Computed values

Crystal; Space group; System; Theory; Remark; Result
a-In-Zn-O (cation ratio In:Zn = 2:1); -; "O atom (bonded to 2 In and 2 Zn; 3.91 Å from the defect) at interstitial H (charge +1; as a hydroxyl; nearest metals Zn at 2.4 Å, In at 2.6 Å, In at 2.8 Å, In at 2.9 Å and In at 3.0 Å)"; HSE06 on r2SCAN geometries; "such values missed their lab check; a learned potential made the glass; the structure isn't a minimum in HSE06"; ¹⁷O quadrupole coupling C_Q (eQV_zz/h) 2.41 MHz
all-amorphous HfO₂-on-InGaZn₄O₇ stack; -; "O atom (bonded to 3 Hf at 2.08 to 2.10 Å; 5.4 Å into the amorphous HfO2 from the interface) in a stack"; PBEsol ΔSCF on HSE06 geometries; "atoms' shifts narrowly missed their lab check; one small model of the interface"; "core-level shift (CLS) of O 1s from its mean binding energy at interior sites of the amorphous HfO₂ 0.08 eV; O 1s XPS shift (initial-state part, referenced to the average peak position inside the amorphous HfO₂ film) 0.03 eV; final-state term of ΔEB(O 1s) relative to the mean line inside the a-HfO₂ 0.05 eV"
monoclinic HfO2; P21/c; Mn on Hf's site, charge -2, 5 unpaired electrons, no free-carrier scattering, 1e20 defects/cm³, averaged over directions; HSE06 (partly with r2SCAN force constants) + T-matrix and Boltzmann transport; "the same calculation in r2SCAN missed its lab check on dopants that give free carriers; the defect's scattering is probably a little low; leaves out scattering by the defect's spin or reorientation; the host's anharmonic force constants fit less well than usual"; "phonon thermal conductivity degradation (T = 300 K) 12 %; 300 K thermal resistivity rise due to defects 10 m K/kW"
substrate-free ZrO₂ film 6 cation layers thick, cut parallel to the (101) plane of the tetragonal P42/nmc crystal; -; indexed on a 3.6 × 3.6 × 5.2 Å cell, 1×2 cell, bare, doped with 1 Si for Zr per 91 Å² cell, dopants in the second cation layer; LDA on r2SCAN+rVV10 geometries; not checked against measurements; "solution energy with α-cristobalite consumed and monoclinic ZrO₂ released 0.594 eV per Si; change in E_vac(dopant side) − E_vac(far side) due to doping 0.07 eV"